DFT results

low-density a-InGaZnO$_4$ (ρ = 5.53 g/cm³), H atom (neighbours Ga at 1.62 Å (which has 3 O), Zn at 1.84 Å (4 O); nearest O at 2.70 and 2.71 Å) at an O vacancy holding one H (charge -1; as H on metal; the missing O was bonded to 1 In, 1 Ga and 1 Zn; nearest metals Ga at 1.8 Å, Zn at 1.9 Å, In at 2.6 Å, Ga at 2.8 Å and Ga at 3.4 Å); LAK on r²SCAN geometries (remark: such values missed their lab check, which had only other elements; a learned potential made the glass; metals trap two of the electrons, and in HSE06 such forms are almost never as stable as charge +1); quadrupole coupling C_Q of ²H: 0.070 MHz; field-gradient asymmetry η: 0.31